DFT results

Calculations on Ni3Pt3CoMn (P-4m2) (-1.5% biaxial strain parallel to (001)) with PET-OMat-S (machine-learned potential) yield an E(ε) − E(0) of 4.909 meV/atom and a mean biaxial stress (tension positive) of -4.107 GPa. Calculations on tungsten mononitride (P6_3mc) (-2.4% biaxial strain parallel to (10-10)) with PET-OMat-S (machine-learned potential) yield an E(ε) − E(0) of 18.95 meV/atom and a mean biaxial stress (tension positive) of -9.271 GPa.